Calculations on La4Pt4Bi3Sb (P-43m, cubic) with PBEsol0 (remark: doubtful: it includes the strain energy of another functional's geometry) yield an E_mix (ref. LaPtBi and LaPtSb, both F-43m) of 4.242 meV atom⁻¹.